Simulation summary

Calculations on Sr6ZrO8 (Fm-3m) with r2SCAN+rVV10 yield a shear modulus of 60 GPa and a Young's modulus of 149 GPa. Calculations on Ti4N (C2/m) with r2SCAN yield a shear modulus of 91 GPa and a Young's modulus of 227 GPa. With r2SCAN, we obtain for Sc4In2O9 (P-3c1) a shear modulus of 79 GPa and a Young's modulus of 208 GPa. Calculations on Ti6C5 (C2/m) with r2SCAN yield a shear modulus of 173 GPa and a Young's modulus of 408 GPa.